Simulation summary

Formula; Space group; System; Method; Density of states within about 0.2 eV of the Fermi level [states/eV per atom]; Largest spin moment on one atom [μB]
TiPd2Zn3; P4mm; (110) surface, 4.5 Å film; HSE06; 0.349; 0.989